Within r²SCAN+rVV10, a bilayer of GaSe-type GaInS2 (S-In-Ga-S from the bottom) on SnSe2 sliding from AbC AbbA to AbC BccB stacking (stacking listed bottom to top, anions in uppercase, layers strained to a common in-plane lattice constant) (remark: not checked against measurements) is found to have a lattice parameter a of 3.759 Å, a biaxial strain ε applied to the SnSe₂ layer of -1.48 %, a biaxial strain of the GaSe-type GaInS2 (S-In-Ga-S from the bottom) layer of 1.34 %, a magnitude of the electrostatic potential step across a lone GaSe-type GaInS2 layer on this lattice of 0.342 V, a change in the vacuum-to-vacuum electric potential difference, top minus bottom of -1.4 mV and a switchable vertical polarization in 2D (half the absolute difference in areal dipole density between the two states) of 0.006 pC/m. a bilayer of GaSe-type Ga2SSe (Se-Ga-Ga-S from the bottom) on GaSe-type Ga2SSe (S-Ga-Ga-Se from the bottom) sliding from AbbA BaaB to AbbA CbbC stacking (stacking listed bottom to top, anions in uppercase) was studied in r²SCAN+rVV10 (remark: not checked against measurements), where its fixed lattice constant (a = a_monolayer) equals 3.664 Å, its magnitude of the electrostatic potential step across a lone GaSe-type Ga2SSe layer on this lattice equals 0.216 V, its interlayer binding energy (in AbbA BaaB stacking) equals 15.26 meV/Å², its ΔE_slide out of AbbA BaaB stacking equals 14.61 meV per unit cell, its sliding barrier per area (out of AbbA BaaB stacking) equals 1.257 meV/Å² and its barrier to slide out of AbbA CbbC stacking equals 9.50 meV per unit cell. Within DFT (LDA), a parallel-oriented bilayer of CdI₂ undergoing interlayer sliding from AbC AbC to AbC BcA order (stacking listed bottom to top, anions in uppercase) (remark: not checked against measurements) is found to have a fixed lattice constant (a = a_monolayer) of 4.147 Å, a sliding activation energy out of AbC AbC stacking of 19.90 meV per unit cell, a sliding energy barrier per unit area, starting from AbC AbC stacking of 1.336 meV/Å², a sliding barrier out of AbC BcA stacking of 13.59 meV per unit cell and a peak interlayer shear stress out of AbC AbC stacking of 262 MPa. Within optB86b-vdW, a bilayer of H-MoSeTe (Se-Mo-Te from the bottom) sliding from AbA BaB to AbA CbC stacking (sites lettered from the bottom, anions in capitals) (remark: not checked against measurements) is found to have a fixed lattice constant (a = a_monolayer) of 3.405 Å, a change in the vacuum-to-vacuum electric potential difference, top minus bottom of -53.0 mV and a switchable vertical polarization in 2D (half the absolute difference in areal dipole density between the two states) of 0.235 pC/m. a CuInP₂Se₆ monolayer isostructural with monolayer CuInP₂S₆ (with -2% strain applied biaxially, initialized polar and then relaxed, upward dipole) was studied in r²SCAN+rVV10 (remark: not checked against measurements), where its lattice parameter a equals 6.287 Å, its thickness between the outermost atomic planes equals 3.53 Å, its out-of-plane polarization P_2D (positive upward) equals 3.32 pC/m, its electrostatic potential difference (top vacuum minus bottom vacuum) equals 0.375 V and its average in-plane 2D stress (tensile positive) equals -2.01 N/m. Within optB86b-vdW, a bilayer of HfSSe (Se-Hf-S from the bottom) on SnS2 sliding from AbC AbC to AbC BcA stacking (sites lettered from the bottom, anions in capitals, strained to a common lattice) (remark: not checked against measurements) is found to have a lattice parameter a of 3.669 Å, a change in the vacuum-to-vacuum electric potential difference, top minus bottom of 36.7 mV and a switchable vertical polarization in 2D (half the absolute difference in areal dipole density between the two states) of 0.162 pC/m. Within optB86b-vdW, a parallel bilayer of CdI2-type ZnBr2 on SnSe2 sliding from AbC AbC to AbC BcA stacking (sites lettered from the bottom, anions in capitals, strained to a common lattice) (remark: not checked against measurements) is found to have a lattice parameter a of 3.791 Å, a change in the vacuum-to-vacuum electric potential difference, top minus bottom of -14.9 mV and a switchable vertical polarization in 2D (half the absolute difference in areal dipole density between the two states) of 0.066 pC/m. 4-layer GaSe with stacking sequence AbbA-BccB-CbbC-AccA (stacking listed bottom to top, anions in uppercase) was studied in rev-vdW-DF2 (remark: not checked against measurements), where its fixed lattice constant (a = a_monolayer) equals 3.783 Å, its change in electrostatic potential from the bottom vacuum to the top vacuum equals 0.0 mV and its out-of-plane polarization P_2D (positive upward) equals 0.000 pC/m. bilayer α-In₂Se₃-type In₂S₃ with neither fourfold side at the interface, sliding from AbBcA BaCcB to AbBcA CbAaC stacking (compressed along the stacking direction at 4 GPa, stacking written bottom first, anions in caps) was studied in optB86b-vdW (remark: not checked against measurements; a layer's own planes slip at some shifts, so it may keep its form only by symmetry), where its fixed lattice constant (a = a_monolayer) equals 3.882 Å, its change in the vacuum-to-vacuum electric potential difference, top minus bottom equals -50.0 mV and its switchable vertical polarization in 2D (half the absolute difference in areal dipole density between the two states) equals 0.221 pC/m. AbA-BcB-AbA-BcB-CaC-BcB-stacked 6L WSe₂ (stacking listed bottom to top, anions in uppercase) was studied in r²SCAN+rVV10, where its fixed lattice constant (a = a_monolayer) equals 3.303 Å, its change in electrostatic potential from the bottom vacuum to the top vacuum equals -49.2 mV and its out-of-plane polarization P_2D (positive upward) equals -0.436 pC/m. Within DFT (LDA), a bilayer of GaSe-type GaInTe2 (Te-Ga-In-Te from the bottom) sliding from AbbA BaaB to AbbA CbbC stacking (sites lettered from the bottom, anions in capitals) (remark: not checked against measurements) is found to have a fixed lattice constant (a = a_monolayer) of 4.118 Å, a change in the vacuum-to-vacuum electric potential difference, top minus bottom of -28.2 mV, a switchable vertical polarization in 2D (half the absolute difference in areal dipole density between the two states) of 0.125 pC/m, a barrier to slide out of AbbA CbbC stacking of 28.48 meV per unit cell, a sliding barrier per area (out of AbbA CbbC stacking) of 1.939 meV/Å² and a ΔE_slide out of AbbA BaaB stacking of 22.30 meV per unit cell. an antiparallel bilayer of CdI2-type ZnBr2 on HfSe2 sliding from AbC AcB to AbC BaC stacking (sites lettered from the bottom, anions in capitals, strained to a common lattice) was studied in r²SCAN+rVV10 (remark: not checked against measurements), where its lattice parameter a equals 3.739 Å, its biaxial strain ε applied to the HfSe₂ layer equals -0.26 %, its biaxial strain of the CdI2-type ZnBr2 layer equals 0.40 %, its change in the vacuum-to-vacuum electric potential difference, top minus bottom equals -49.5 mV, its switchable vertical polarization in 2D (half the absolute difference in areal dipole density between the two states) equals 0.219 pC/m and its Eb (AbC AcB stacking) equals 14.65 meV/Å². a parallel bilayer of MgCl2 sliding from AbC AbC to AbC BcA stacking (sites lettered from the bottom, anions in capitals) was studied in r²SCAN+rVV10, where its fixed lattice constant (a = a_monolayer) equals 3.613 Å. Within optB86b-vdW, a 5-layer stack of MoSe2 in AbA BcB AbA CaC AbA stacking (sites lettered from the bottom, anions in capitals) (remark: not checked against measurements) is found to have a fixed lattice constant (a = a_monolayer) of 3.291 Å, a change in electrostatic potential from the bottom vacuum to the top vacuum of 0.0 mV and an out-of-plane polarization P_2D (positive upward) of 0.000 pC/m. a bilayer of GaSe-type Ga2SSe (Se-Ga-Ga-S from the bottom) on HfS2 sliding from AbC AccA to AbC BaaB stacking (stacking listed bottom to top, anions in uppercase, layers strained to a common in-plane lattice constant) was studied in r²SCAN+rVV10 (remark: not checked against measurements), where its lattice parameter a equals 3.646 Å, its biaxial strain ε applied to the HfS₂ layer equals 0.52 %, its biaxial strain of the GaSe-type Ga2SSe (Se-Ga-Ga-S from the bottom) layer equals -0.50 %, its magnitude of the electrostatic potential step across a lone GaSe-type Ga2SSe layer on this lattice equals 0.215 V, its change in the vacuum-to-vacuum electric potential difference, top minus bottom equals -54.7 mV and its switchable vertical polarization in 2D (half the absolute difference in areal dipole density between the two states) equals 0.242 pC/m. Within DFT (LDA), a bilayer of BiTeI (Te-Bi-I from the bottom) on BiTeI (I-Bi-Te from the bottom) sliding from AcB CbA to AcB AcB stacking (sites lettered from the bottom, anions in capitals) (remark: not checked against measurements) is found to have a fixed lattice constant (a = a_monolayer) of 4.281 Å, a sliding barrier (out of AcB AcB stacking) of 63.97 meV per unit cell, a sliding barrier per area (out of AcB AcB stacking) of 4.030 meV/Å², a sliding barrier (out of AcB CbA stacking) of 12.48 meV per unit cell and a peak interlayer shear stress (out of AcB AcB stacking) of 773 MPa. a bilayer of α-In2Se3-type Al2Te3 (fourfold side up) on α-In2Se3-type Al2Te3 (fourfold side down) sliding from AbBcA BcAaB to AbBcA CaBbC stacking (sites lettered from the bottom, anions in capitals) was studied in rev-vdW-DF2 (remark: not checked against measurements), where its fixed lattice constant (a = a_monolayer) equals 4.094 Å. Within r²SCAN+rVV10, a PtSe₂-supported SnSSe layer (Se-Sn-S bottom to top) under the AbC AbC → AbC BcA sliding transition (stacking listed bottom to top, anions in uppercase, layers strained to a common in-plane lattice constant) (remark: not checked against measurements) is found to have a lattice parameter a of 3.711 Å, a biaxial strain ε applied to the PtSe₂ layer of 0.63 %, a biaxial strain in the SnSSe layer (Se-Sn-S from the bottom) of -0.69 %, a magnitude of ΔV across a lone SnSSe layer on this lattice of 0.303 V, a change in the vacuum-to-vacuum electric potential difference, top minus bottom of -95.6 mV and a switchable vertical polarization in 2D (half the absolute difference in areal dipole density between the two states) of 0.423 pC/m. an α-In2Se3-type monolayer of In2Te3 (relaxed from a polar start, fourfold metal below and sixfold above) was studied in DFT-PBEsol (remark: not checked against measurements), where its lattice parameter a equals 4.309 Å, its thickness between the outermost atomic planes equals 7.32 Å, its z of the middle anion minus the mean metal z equals 0.477 Å, its out-of-plane polarization P_2D (positive upward) equals -8 pC/m and its electrostatic potential difference (top vacuum minus bottom vacuum) equals -0.903 V. a bilayer of GaSe-type Ga2SeTe (Se-Ga-Ga-Te from the bottom) on SnSe2 sliding from AbC AbbA to AbC BccB stacking (stacking listed bottom to top, anions in uppercase, layers strained to a common in-plane lattice constant) was studied in DFT (LDA) (remark: not checked against measurements), where its lattice parameter a equals 3.819 Å. Within DFT (LDA), MoSSe bilayer sliding from AbA BcB to AbA CaC stacking, lower layer Se-Mo-S and upper layer S-Mo-Se from the bottom (compressed along the stacking direction at 4 GPa, stacking written bottom first, anions in caps) (remark: not checked against measurements) is found to have a fixed lattice constant (a = a_monolayer) of 3.182 Å, a change in the vacuum-to-vacuum electric potential difference, top minus bottom of 307.2 mV, a switchable vertical polarization in 2D (half the absolute difference in areal dipole density between the two states) of 1.360 pC/m, a barrier height along the sliding path of 47.68 meV per unit cell, an interlayer sliding barrier per unit area of 5.439 meV/Å² and a critical shear stress for interlayer sliding of 1488 MPa. Within r²SCAN+rVV10, a 6-layer stack of MoS2 in AbA BcB AbA CaC BcB CaC stacking (sites lettered from the bottom, anions in capitals) is found to have a fixed lattice constant (a = a_monolayer) of 3.171 Å, a change in electrostatic potential from the bottom vacuum to the top vacuum of 58.6 mV and an out-of-plane polarization P_2D (positive upward) of 0.519 pC/m.